Task: estimate the DFT (r2SCAN) result for a Si vacancy with 3 added H atoms near the Si4O5N2/Si(001) interface (3.4 Å into the Si from interface 1) (remark: one site in one model; a nearby site is lower; a lower state of another sort isn't counted; a broken-symmetry spin state; not checked against measurements).
Answer: passivation reaction energy (negative if exothermic) exchanging atoms with H2 molecules (Fermi level at mid-gap of Si) -2.57 eV

Task: estimate the DFT (r2SCAN) result for N on Si's site with added H near the interface of SiO2 on Si0.75Ge0.25(001) strained to Si (3.8 Å into the Si0.75Ge0.25 from interface 1) (remark: one site in one model; the passivant doesn't stay bonded at the defect; not checked against measurements).
Answer: passivation reaction energy (negative if exothermic) exchanging atoms with H2 molecules (Fermi level at mid-gap of Si0.75Ge0.25) -0.50 eV

Q: What does HISS give for a C vacancy with added 4 H near the interface of nitrided SiO2 on the polar faces of 4H-SiC (3.8 Å into the 4H-SiC from interface 1, the Si face, (0001), of 4H-SiC against nitrided SiO2) (remark: one site in one model; not checked against measurements)?
A: The passivation reaction energy (negative if exothermic) exchanging atoms with H2 molecules (Fermi level at mid-gap of 4H-SiC) is -0.60 eV.

Task: estimate the DFT (r2SCAN) result for N on O's site with added H near the interface of amorphous Al2O3 on amorphous InGa3Zn2O8 (6.3 Å into the amorphous InGa3Zn2O8 from interface 1) (remark: one site in one model; includes a wider rearrangement of the stack; an unsure charge correction; the passivant doesn't stay bonded at the defect; not checked against measurements).
Answer: passivation reaction energy (negative if exothermic) exchanging atoms with H2 molecules (Fermi level at mid-gap of amorphous InGa3Zn2O8) -1.48 eV

Task: estimate the DFT (r2SCAN) result for a V_O–H complex near the interface of Al2O3 with As-terminated GaAs(001) (1.8 Å into the amorphous Al2O3 from interface 1, the upper As-terminated (001) face of GaAs against Al2O3) (remark: one site in one model; not checked against measurements).
Answer: passivation reaction energy (negative if exothermic) exchanging atoms with H2 molecules (Fermi level at mid-gap of GaAs) -0.32 eV

Q: What does DFT (r2SCAN) give for an O dangling bond (backed by one Si) with added H near the interface of SiO2 on Si(111) (model 2) (0.7 Å into the amorphous SiO2 from interface 2) (remark: one site in one model; a lower structure may be missing; the same calculation in HSE06 missed its lab check)?
A: The passivation reaction energy (negative if exothermic) exchanging atoms with H2 molecules (Fermi level at mid-gap of Si) is -1.79 eV.

Task: estimate the hybrid DFT (HSE06) result for Mg on Ga's site with added H near the interface of pseudomorphic Al0.25Ga0.75N on GaN(0001) (4.0 Å into the Al0.25Ga0.75N from interface 1, the Ga face, (0001), of GaN against Al0.25Ga0.75N) (remark: one site in one model; not checked against measurements).
Answer: passivation reaction energy (negative if exothermic) exchanging atoms with H2 molecules (Fermi level at mid-gap of GaN) -0.08 eV

Q: What does DFT (r2SCAN) give for O-site C with added H close to the a-SiO2/a-InGaZnO4 interface (6.7 Å into the amorphous InGaZnO4 from interface 2) (remark: one site in one model; includes a wider rearrangement of the stack; an unsure charge correction; its depth differs with its charge; the passivant doesn't stay bonded at the defect; a nearby site is lower; a lower state of another sort isn't counted; not checked against measurements)?
A: The passivation reaction energy (negative if exothermic) exchanging atoms with H2 molecules (Fermi level at mid-gap of amorphous InGaZnO4) is -1.25 eV.